Computed values

1. aluminum nitride, Hf at the Al position complexed with Hf at the Al position, charge 0, spin 1, about Cs symmetry, nucleus: Al with 4 N at 1.84 to 1.90 Å, 3.19 Å from the atom with the most spin, mean of 2 alike: hybrid DFT (HSE06) (remark: the ground state is unsure; the isotropic part lacks core polarization) aluminum-27 A-tensor principal value closest to zero 20.6 MHz, intermediate-magnitude principal component of A(²⁷Al) 20.7 MHz, principal ²⁷Al hyperfine coupling of largest magnitude 24.6 MHz
2. theta-aluminum oxide, Si at the Al position complexed with Si at the Al position, charge +1, spin 1/2, on the Al site with 4 O at a mean 1.77 Å and the Al site with 4 O at a mean 1.77 Å, about Cs symmetry, nucleus: Al with 6 O at 1.86 to 2.00 Å, 3.31 Å from the atom with the most spin: hybrid DFT (HSE06) (remark: this charge is never the stable one; the isotropic part lacks core polarization) aluminum-27 A-tensor principal value closest to zero 68.3 MHz, intermediate-magnitude principal component of A(²⁷Al) 68.3 MHz, principal ²⁷Al hyperfine coupling of largest magnitude 80.6 MHz